Calculated properties

Crystal & System & Theory & Remark & Result \\
\hline
a-InGaZnO (In:Ga:Zn = 10:1:1) & In atom (bonded to 6 O; 3.54 Å from the defect) at an O vacancy (charge +2; the missing O was bonded to 4 In; nearest metals In at 2.3 Å, In at 2.4 Å, In at 2.4 Å, In at 2.8 Å and In at 3.4 Å) & HSE06 on r2SCAN geometries & such values missed their lab check, which had only other elements; a learned potential made the glass; the sign means little, as η is near 1 & ¹¹⁵In NMR quadrupolar coupling parameter C_Q -121 MHz \\
a-InGaZnO4 (low density, 5.24 g/cc) & In atom (bonded to 6 O; 3.95 Å from the defect) at interstitial H (charge -1; as H on metal; nearest metals Ga at 1.6 Å, Zn at 1.7 Å, In at 3.3 Å, Ga at 3.4 Å and In at 3.4 Å) & HSE06 on r2SCAN geometries & such values missed their lab check, which had only other elements; a learned potential made the glass; usually not the lowest form at this charge & ¹¹⁵In NMR quadrupolar coupling parameter C_Q -343 MHz \\
glassy In2O3 & In atom (bonded to 6 O at 2.06 to 2.40 Å), quenched structure 4, no defects & LAK on r2SCAN geometries & such values missed their lab check, which had only other elements; a learned potential made the glass; the sign means little, as η is near 1 & ¹¹⁵In NMR quadrupolar coupling parameter C_Q 242 MHz \\
indium gallium oxide (amorphous, 3 In per 1 Ga) & In atom (bonded to 6 O at 2.10 to 2.50 Å), quenched structure 3, no defects & LAK on r2SCAN geometries & such values missed their lab check, which had only other elements; a learned potential made the glass & ¹¹⁵In NMR quadrupolar coupling parameter C_Q -181 MHz \\
a-InGaZnO (In:Ga:Zn = 2:2:1) & In atom (bonded to 6 O and 1 H; to 6 O without the defect; 2.02 Å from the defect) at interstitial H (charge -1; as H on metal; nearest metals In at 1.8 Å, In at 2.0 Å, Ga at 2.8 Å, In at 3.1 Å and Zn at 3.2 Å) & r²SCAN & such values missed their lab check, which had only other elements; a learned potential made the glass; usually not the lowest form at this charge & ¹¹⁵In NMR quadrupolar coupling parameter C_Q 155 MHz; EFG asymmetry parameter η 0.55 \\
a-InGaZnO (In:Ga:Zn = 4:1:1) & In atom (bonded to 5 O; 3.80 Å from the defect) at an O vacancy holding one H (charge +1; as H on metal; the missing O was bonded to 1 In and 2 Ga; nearest metals Ga at 1.8 Å, In at 2.3 Å, Ga at 2.7 Å, In at 3.6 Å and In at 3.6 Å) & r²SCAN & such values missed their lab check, which had only other elements; a learned potential made the glass & ¹¹⁵In NMR quadrupolar coupling parameter C_Q -155 MHz; EFG asymmetry parameter η 0.51 \\
a-InGaZnO (In:Ga:Zn = 3:2:1) & In atom (with a share of the trapped electrons; neighbours O at 2.08, 2.20 and 2.32 Å; nearest metal In at 3.14 Å; 1.65 Å from the defect) at an O vacancy (charge 0; the missing O was bonded to 2 In and 1 Ga; nearest metals In at 1.7 Å, In at 1.8 Å, Ga at 2.4 Å, In at 3.0 Å and Ga at 3.4 Å) & LAK on r2SCAN geometries & such values missed their lab check, which had only other elements; a learned potential made the glass & ¹¹⁵In NMR quadrupolar coupling parameter C_Q -350 MHz; EFG asymmetry parameter η 0.85 \\
a-InGaZnO (In:Ga:Zn = 4:2:3) & In atom (bonded to 6 O at 2.10 to 2.29 Å), quenched structure 5, no defects & r²SCAN & such values missed their lab check, which had only other elements; a learned potential made the glass & ¹¹⁵In NMR quadrupolar coupling parameter C_Q -157 MHz; EFG asymmetry parameter η 0.34 \\
amorphous In-Ga-Zn oxide (In:Ga:Zn = 3:1:1) & In atom (neighbours O at 2.10, 2.13, 2.15, 2.17 and 2.44 Å; nearest metal Zn at 2.90 Å; 2.28 Å from the defect) at an O vacancy (charge +2; the missing O was bonded to 4 In; nearest metals In at 2.3 Å, In at 2.4 Å, In at 2.5 Å, In at 2.6 Å and In at 3.6 Å) & LAK on r2SCAN geometries & such values missed their lab check, which had only other elements; a learned potential made the glass & ¹¹⁵In NMR quadrupolar coupling parameter C_Q -214 MHz; EFG asymmetry parameter η 0.40 \\
amorphous In-Ga-Zn oxide (In:Ga:Zn = 2:1:2) & In atom (bonded to 6 O; 2.78 Å from the defect) at an O vacancy holding one H (charge -1; as H on metal; the missing O was bonded to 3 In and 1 Ga; nearest metals Ga at 1.6 Å, In at 2.2 Å, In at 2.4 Å, In at 2.5 Å and Ga at 3.4 Å) & HSE06 on r2SCAN geometries & such values missed their lab check, which had only other elements; a learned potential made the glass; it may ionize in a larger cell; metals trap two of the electrons, and in HSE06 such forms are almost never as stable as charge +1; includes a lasting rearrangement of the glass & ¹¹⁵In NMR quadrupolar coupling parameter C_Q -219 MHz \\
amorphous In-Ga oxide (In:Ga = 2:1) & In atom (bonded to 5 O; 3.63 Å from the defect) at an O vacancy holding two H (charge 0; as two H on metals; the missing O was bonded to 3 In and 1 Ga; nearest metals Ga at 1.9 Å, In at 2.2 Å, In at 2.3 Å, In at 2.5 Å and In at 3.4 Å) & r²SCAN & such values missed their lab check, which had only other elements; a learned potential made the glass & ¹¹⁵In NMR quadrupolar coupling parameter C_Q -189 MHz; EFG asymmetry parameter η 0.76 \\
a-InGaZnO (In:Ga:Zn = 3:1:2) & In atom (bonded to 6 O at 2.13 to 2.42 Å), quenched structure 7, no defects & r2SCAN with semicore states & such values missed their lab check, which had only other elements; a learned potential made the glass & ¹¹⁵In NMR quadrupolar coupling parameter C_Q 267 MHz \\
indium gallium oxide (amorphous, 1 In per 1 Ga) & In atom (bonded to 6 O at 2.10 to 2.55 Å), quenched structure 4, no defects & LAK on r2SCAN geometries & such values missed their lab check, which had only other elements; a learned potential made the glass; the sign means little, as η is near 1 & ¹¹⁵In NMR quadrupolar coupling parameter C_Q -139 MHz \\
indium zinc oxide (amorphous, 1 In per 3 Zn) & In atom (bonded to 6 O; 2.61 Å from the defect) at interstitial H (charge -1; as a hydroxyl; nearest metals Zn at 2.0 Å, Zn at 2.2 Å, Zn at 2.6 Å, In at 2.6 Å and Zn at 2.7 Å) & HSE06 on r2SCAN geometries & such values missed their lab check, which had only other elements; a learned potential made the glass; it may ionize in a larger cell; metals trap two of the electrons, and in HSE06 such forms are almost never as stable as charge +1 & ¹¹⁵In NMR quadrupolar coupling parameter C_Q 183 MHz \\
a-InGaZnO (In:Ga:Zn = 2:1:1) & In atom (bonded to 5 O and 1 H; to 6 O without the defect; 2.26 Å from the defect) at an O vacancy holding two H (charge +2; as one H on metal and a hydroxyl; the missing O was bonded to 4 In; nearest metals In at 2.0 Å, In at 2.3 Å, In at 2.4 Å, In at 2.7 Å and In at 3.6 Å) & LAK on r2SCAN geometries & such values missed their lab check, which had only other elements; a learned potential made the glass & ¹¹⁵In NMR quadrupolar coupling parameter C_Q 301 MHz \\
amorphous In-Zn oxide (In:Zn = 1:2) & In atom (bonded to 6 O; 3.59 Å from the defect) at an O vacancy holding two H (charge +2; as one H on metal and a hydroxyl; the missing O was bonded to 2 In and 2 Zn; nearest metals Zn at 2.0 Å, In at 2.1 Å, In at 2.6 Å, Zn at 3.0 Å and Zn at 3.0 Å) & r²SCAN & such values missed their lab check, which had only other elements; a learned potential made the glass & ¹¹⁵In NMR quadrupolar coupling parameter C_Q 117 MHz; EFG asymmetry parameter η 0.74 \\